Calculated properties

According to r²SCAN+rVV10, a neutral oxygen-site vacancy (site 2 of 2) in Ca1 Cr2 O8 Sr1 (I-4m2) (36-atom cell, from the pure elements) (remark: doubtful: it includes the strain energy of another functional's geometry) has a formation energy E_f of 4.1 eV.
At the r²SCAN+rVV10 level, La6CO5 (C2/m) shows a N(E) within ~0.4 eV of E_F of 0.361 states/eV per atom.
According to hybrid DFT (HSE06), Sb substituting for Ge in In2GeTe (I-42d) (1 in 8) has a calculated largest gap near E_F of 0.274 eV and a calculated occupied-unoccupied gap of 0.000 eV.
At the optB88-vdW level, neutral rhodium on the tin site (next to 5 Ca, 2 Pd, 1 Rh and 4 Sn) in Ca2 Pd1 Rh1 Sn4 (Amm2) (32-atom cell) shows a N(E) within ~0.4 eV of E_F of 0.452 states/eV per atom.
According to DFT (LDA), a lead substitutional on gallium in Ga2 O7 Si2 (C2/m) (1 in 8) has a M_tot per cell of 0.907 μB and a largest local spin magnetic moment μ_spin of 0.217 μB.
According to r²SCAN+SOC, the Ga1 Pd1 Y2 (110) surface (P4/mmm) (9.9 Å film) (remark: doubtful) has a N(E) within ~0.2 eV of E_F of 0.605 states/eV per atom.
According to r²SCAN+D3(BJ), the Ca2 Mg1 O3 (010) surface (Immm) (11.6 Å film) has a calculated band gap E_g of 3.5 eV.
According to DFT (r2SCAN), a lithium substitutional on copper in B11 TiCu (1 in 16) has a N(E) within ~0.4 eV of E_F of 0.569 states/eV per atom.
According to hybrid DFT (HSE06), a neutral carbon interstitial defect in La2 P4 Pt1 Rh3 (C222) (30-atom cell) has a N(E) within ~0.4 eV of E_F of 0.281 states/eV per atom.
In the lab, undoped GeS2 (amorphous) shows an optical gap of 3.15 eV. At the DFT (r2SCAN) level, Fe substituting for Ge (site 1 of 2) in GeS2 (Fdd2) (1 in 12) (remark: doubtful: it relaxed to a cell whose proportions differ from the given one's by over 8%) shows a calculated largest gap near E_F of 0.755 eV and a calculated occupied-unoccupied gap of 0.376 eV.
At the DFT-PBEsol level, C5 Ge3 Pb4 Si4 (Imm2) shows a N(E) within ~0.4 eV of E_F of 0.237 states/eV per atom.
According to DFT (r2SCAN), Cr1 Fe1 Pd5 Pt1 (Amm2) has a formation energy from the elements of -0.2 eV atom⁻¹.
According to DFT (r2SCAN), a neutral oxygen-site vacancy (site 3 of 8) in Hf1 O8 Ti3 (Cm) (36-atom cell) has an average outward relaxation of the first-neighbor shell around the defect of 0.082 Å and a maximum displacement of a host atom from its unrelaxed position of 0.121 Å.
At the DFT (r2SCAN) level, NdH2O2Cl (P21/m) shows a largest local spin magnetic moment μ_spin of 2.673 μB.
According to DFT-PBEsol, a sodium substitutional on germanium in ilmenite-type zinc metagermanate (R-3) (1 in 8) has a M_tot per cell of 3 μB and a largest local spin magnetic moment μ_spin of 0.300 μB.
According to DFT-PBEsol, As4 Rh4 Se3 Te1 (R3) has a V/N of 18 Å³/atom.
At the DFT (r2SCAN) level, the (010) surface of Hg3STe2 (Cmc21) (11.5 Å film) shows a surface energy of 0.1 J/m².
According to AM05, a zinc substitutional on cadmium (site 2 of 2) in As3 Ba2 Cd2 (C2/m) (1 in 12) (remark: doubtful: it includes the strain energy of another functional's geometry) has a substitution energy of 0.1 eV.
At the optB88-vdW level, a neutral oxygen interstitial defect in Au2 Nb5 (I4/mmm) (35-atom cell) shows a N(E) within ~0.4 eV of E_F of 0.844 states/eV per atom.
At the hybrid DFT (HSE06) level, N substituting for O in Mg3ZnO4 (P-43m) (1 in 16) (remark: doubtful: it includes the strain energy of another functional's geometry) shows a substitution energy of 6.1 eV.
At the DFT (r2SCAN) level, an indium substitutional on zinc (site 1 of 2) in La1 Mg8 Zn4 (I4/mmm) (1 in 16) (remark: doubtful) shows a N(E) within ~0.4 eV of E_F of 0.304 states/eV per atom.
At the DFT-PBEsol level, the Sc1 Sn1 Y1 (100) surface (P4/nmm) (10.9 Å film) shows an electron work function of 3.4 eV.
At the DFT (r2SCAN) level, a selenium substitutional on iridium in iridium(IV) oxide (IrO2) (P4_2/mnm) (25% Se) shows an a-axis length of 4.527 Å and a unit-cell parameter c of 3.166 Å.
According to vdW-DF2, orthorhombic beryllium silicon nitride (Pna2_1) has a calculated largest gap near E_F of 5.710 eV and a calculated occupied-unoccupied gap of 5.710 eV.
At the DFT (LDA) level, an indium substitutional on silicon (next to 1 Si and 3 Sn) in Ge1 Si2 Sn1 (R-3m) (1 in 16) shows a N(E) within ~0.4 eV of E_F of 0.109 states/eV per atom.
According to DFT-PBEsol, a platinum substitutional on gold (site 1 of 3) in Au1 Sb1 Sn1 (R3) (1 in 12) has a substitution energy of -0.7 eV.
At the hybrid DFT (HSE06) level, a neutral germanium-site vacancy (site 6 of 6) in Ge3 Sn4 (P1) (28-atom cell) shows a N(E) within ~0.4 eV of E_F of 0.229 states/eV per atom.
At the DFT (LDA) level, Cl1 Cu4 I3 (P-43m) shows a highest Γ-point phonon frequency of the simulation cell of 230.1 cm^-1 and an alloy formation enthalpy from the F-43m parent compounds CuI and CuCl of 24.75 meV per atom.
At the DFT (r2SCAN) level, a neutral silver-site vacancy (site 2 of 2) in Ag2 Ni3 Pd3 Sn4 (P2/m) (24-atom cell) shows a N(E) within ~0.4 eV of E_F of 0.398 states/eV per atom.
According to hybrid DFT (HSE06), a molybdenum substitutional on iron in Co1 Fe2 Ni8 Pt1 (P2/m) (1 in 4) has a N(E) within ~0.4 eV of E_F of 0.392 states/eV per atom, an electron spin polarization in an energy window around E_F of -14.06 %, a M_tot per cell of 28.2 μB and a largest local spin magnetic moment μ_spin of 3.441 μB.
At the vdW-DF3-opt1 level, the In3 Ir1 (110) surface (Pnma) (13.9 Å film) shows an electron work function of 4.4 eV.
According to DFT-PBEsol, Ge substituting for Sn in Ba3SnN (Pm-3m) (1 in 8) has a N(E) within ~0.4 eV of E_F of 1.105 states/eV per atom.